Computed values

With r2SCAN, we obtain for tetragonal Ca<sub>2</sub>Rh<sub>5</sub>AlSi<sub>2</sub> (P4/mbm) a unscreened plasma energy of free electrons of 2.93 eV, a least unscreened plasma energy over polarisations of 2.69 eV, a lowest plasmon of 13.39 eV, a sunlight absorbed by an opaque piece of 47 %, a daylight through a 10 nm film of 29 % and a width of hyperbolic range of 0.00 eV.

Calculations on Ca2IrPd3As4 (P-4m2) with r2SCAN yield a unscreened plasma energy of free electrons of 3.82 eV, a least unscreened plasma energy over polarisations of 3.04 eV, a lowest plasmon of 15.46 eV, a plasmonic quality −ε1/ε2 at 633 nm of 0.64, a sunlight absorbed by an opaque piece of 41 % and a daylight through a 10 nm film of 45 %.

Calculations on Sr2Rh2Ga3 (C2/m) with r2SCAN yield a unscreened plasma energy of free electrons of 3.37 eV, a least unscreened plasma energy over polarisations of 2.75 eV, a lowest plasmon of 12.80 eV, a plasmonic quality −ε1/ε2 at 633 nm of 0.05, a sunlight absorbed by an opaque piece of 46 % and a daylight through a 10 nm film of 37 %.

Calculations on YNiRhGa2 (I-4m2) with r2SCAN yield a unscreened plasma energy of free electrons of 4.81 eV, a least unscreened plasma energy over polarisations of 4.05 eV, a lowest plasmon of 14.39 eV, a plasmonic quality −ε1/ε2 at 633 nm of 0.34, a sunlight absorbed by an opaque piece of 38 % and a daylight through a 10 nm film of 31 %.

With r2SCAN, we obtain for orthorhombic Ti<sub>3</sub>BO (Cmcm) a unscreened plasma energy of free electrons of 3.08 eV, a least unscreened plasma energy over polarisations of 2.73 eV, a lowest plasmon of 12.99 eV, a sunlight absorbed by an opaque piece of 46 %, a daylight through a 10 nm film of 27 % and a width of hyperbolic range of 0.00 eV.

With r²SCAN+rVV10, we obtain for orthorhombic Sr<sub>2</sub>Pt<sub>2</sub>Sb (Immm) a unscreened plasma energy of free electrons of 3.58 eV, a least unscreened plasma energy over polarisations of 0.84 eV, a lowest plasmon of 11.43 eV, a sunlight absorbed by an opaque piece of 50 %, a daylight through a 10 nm film of 29 % and a width of hyperbolic range of 1.14 eV.

Calculations on tetragonal LaRu<sub>2</sub>Ge<sub>2</sub> (I4/mmm) with r2SCAN yield a unscreened plasma energy of free electrons of 3.98 eV, a least unscreened plasma energy over polarisations of 3.18 eV, a lowest plasmon of 14.37 eV, a sunlight absorbed by an opaque piece of 51 %, a daylight through a 10 nm film of 29 % and a width of hyperbolic range of 0.00 eV.

Calculations on tetragonal BiU<sub>3</sub>N<sub>4</sub> (P4/mmm) with r2SCAN yield a unscreened plasma energy of free electrons of 0.88 eV, a least unscreened plasma energy over polarisations of 0.46 eV, a lowest plasmon of 8.70 eV, a sunlight absorbed by an opaque piece of 55 %, a daylight through a 10 nm film of 31 % and a width of hyperbolic range of 0.00 eV.

Calculations on Mg3Pt2Cu (Cmmm) with r2SCAN yield a unscreened plasma energy of free electrons of 6.97 eV, a least unscreened plasma energy over polarisations of 6.90 eV, a lowest plasmon of 14.66 eV, a plasmonic quality −ε1/ε2 at 633 nm of 1.2, a sunlight absorbed by an opaque piece of 22 % and a daylight through a 10 nm film of 31 %.

Calculations on triclinic Sr<sub>2</sub>PtAlO<sub>6</sub> (P-1) with r2SCAN yield a unscreened plasma energy of free electrons of 2.31 eV, a lowest plasmon of 1.12 eV, a width of clear window above plasmon of 1.94 eV, a sunlight absorbed by an opaque piece of 78 %, a daylight through a 10 nm film of 90 % and a width of hyperbolic range of 0.00 eV.

With r2SCAN, we obtain for Ni3Ge2 (R-3m) a unscreened plasma energy of free electrons of 2.67 eV, a least unscreened plasma energy over polarisations of 2.51 eV, a lowest plasmon of 18.71 eV, a plasmonic quality −ε1/ε2 at 633 nm of 0.56, a sunlight absorbed by an opaque piece of 39 % and a daylight through a 10 nm film of 28 %.

Calculations on Y2RuSnC (P4/mmm) with r2SCAN yield a unscreened plasma energy of free electrons of 4.98 eV, a least unscreened plasma energy over polarisations of 4.57 eV, a lowest plasmon of 15.59 eV, a plasmonic quality −ε1/ε2 at 633 nm of 0.04, a sunlight absorbed by an opaque piece of 43 % and a daylight through a 10 nm film of 26 %.

Calculations on orthorhombic Sc<sub>2</sub>HfIr<sub>3</sub>Ge<sub>3</sub> (Amm2) with r2SCAN yield a unscreened plasma energy of free electrons of 4.00 eV, a least unscreened plasma energy over polarisations of 1.84 eV, a lowest plasmon of 20.70 eV, a sunlight absorbed by an opaque piece of 49 %, a daylight through a 10 nm film of 30 % and a width of hyperbolic range of 0.65 eV.

Calculations on tetragonal Cu<sub>5</sub>ZnGa<sub>2</sub> (I4/mmm) with r2SCAN yield a unscreened plasma energy of free electrons of 8.11 eV, a least unscreened plasma energy over polarisations of 7.53 eV, a lowest plasmon of 14.09 eV, a plasmonic quality −ε1/ε2 at 633 nm of 0.52, a sunlight absorbed by an opaque piece of 25 % and a daylight through a 10 nm film of 23 %.

Calculations on tetragonal Cu<sub>4</sub>Zn<sub>3</sub> (I4/mmm) with r2SCAN yield a unscreened plasma energy of free electrons of 9.15 eV, a least unscreened plasma energy over polarisations of 9.03 eV, a lowest plasmon of 12.96 eV, a plasmonic quality −ε1/ε2 at 633 nm of 4.6, a sunlight absorbed by an opaque piece of 17 % and a daylight through a 10 nm film of 52 %.

With r2SCAN, we obtain for tetragonal Y<sub>3</sub>RhCu<sub>2</sub> (P4/mmm) a unscreened plasma energy of free electrons of 4.53 eV, a least unscreened plasma energy over polarisations of 3.60 eV, a lowest plasmon of 11.74 eV, a plasmonic quality −ε1/ε2 at 633 nm of 0.37, a sunlight absorbed by an opaque piece of 40 % and a daylight through a 10 nm film of 46 %.